DFT results

- (0001) surface of β-Si3N4 terminated by F (6.0 nm⁻²) and NH (6.0 nm⁻²), etch step (*N)2(*NH)SiF + HF(g) → (*N)(*NH)SiF2 + *NH (HF breaking the Si-N back bond (to *N)), cell area 1.50 nm²: r²SCAN+rVV10 (remark: the product has a lower form) length of the new Si-F bond in the product 1.59 Å, length of the new N-H bond in the product 1.01 Å
- low-cristobalite SiO2(101) with 4.9 Si–CH3 per square nanometre, etch step (*O)3Si(CH3) + HF(g) → (*O)2SiF(CH3) + *OH (HF breaking the Si-O back bond), cell area 1.63 nm²: r²SCAN+rVV10 length of the new Si-F bond in the product 1.62 Å, length of the new O-H bond in the product 0.96 Å